crystal, space group, functional, "E_onset (direct absorption, α = 1/μm) [eV]", calculated offset of the absorption onset above the band gap [eV], "E_onset (direct absorption, α = 10/μm) [eV]", direct optical absorption coefficient α at λ = 589 nm [per μm], "ideal solar cell efficiency η (thickness L = 0.5 μm, direct absorption) [%]"
TlFe2AuCl8, "P-1, no. 2", r²SCAN+U+rVV10 shifted to the HSE06 gap, 2.87, 0.01, 3.28, 0.00, 6.1
InGaO3, R-3, r²SCAN shifted to the HSE06 gap, 3.69, 0.27, 4.48, 0.00, 0.6
C12OBr10, P-1, r²SCAN+rVV10 shifted to the HSE06 gap, 3.85, 0.41, 4.47, 0.00, 0.3
Mg2B2O5, P1, r²SCAN shifted to the HSE06 gap, 7.26, 0.74, 8.53, 0.00, 0.0
mullite-type Bi2Ga4O9, -, r²SCAN shifted to the HSE06 gap, 4.51, 0.26, 5.06, 0.00, 0.0
C21H34O4SSi, P1, r²SCAN+rVV10 shifted to the HSE06 gap, 4.99, 0.04, 5.35, 0.00, 0.0
NH4V(HPO3)2, "Cmc21, no. 36", r²SCAN+U+rVV10 shifted to the HSE06 gap, 3.37, 0.07, 5.28, 0.00, 1.1
Li4CoHfO6, "C2, no. 5", r²SCAN+U shifted to the HSE06 gap, 3.24, 0.11, 3.37, 0.00, 2.6